Simulation summary

## gas-phase dissociative ionization e⁻ + EtNH2 → NH2CH2CH2⁺ (rearranged) + H + 2 e⁻, parent molecule: ethylamine
CCSD(T)//ωB97X-D3(BJ) results
reaction threshold energy from thermochemistry at 0 K: 9.57 eV

## gas-phase dissociative electron attachment e⁻ + RuCp(allyl) → Ru(allyl)⁻ + Cp
ωB97M-V//ωB97X-D3(BJ) results
remark: not checked against measurements; a ground state's spin is unsure; spin-contaminated; lacks the spin-orbit correction
reaction threshold energy from thermochemistry at 0 K: 4.06 eV

## dissociation of an isolated CF3OO molecule into CF3O and O⁻ upon capture of a free electron, parent molecule: trifluoromethylperoxyl radical
CCSD(T)//ωB97X-D3(BJ) results
remark: not checked against measurements
reaction threshold energy from thermochemistry at 0 K: 1.14 eV

## the gas-phase dissociative electron attachment e⁻ + AlBr3(NCMe) → AlBr2(NCMe)⁻ (as loosely held pieces) + Br, NCMe: acetonitrile
B2GP-PLYP-D3(BJ)//ωB97X-D3(BJ) results
remark: not checked against measurements
reaction threshold energy from thermochemistry at 0 K: 2.49 eV